Simulation summary

When (tert-butyl)(dimethylamino)dimethylsilane adsorbed on bare W(110) (1.13 nm² cell) is calculated with r²SCAN+rVV10, the minimum interatomic distance between N of the adsorbed molecule and W of the substrate surface is 2.48 Å, the largest Si-N bond stretch on adsorption is 6 % and the Bader charge of the adsorbate is -0.09 e.